Hf₃CaSrO₈ (space group Cm) by HSE06 (remark: doubtful: it includes the strain energy of another functional's geometry) → energy of mixing from Ca2Hf3O8 and Sr2Hf3O8 in the C2/m structure 4.342 meV/atom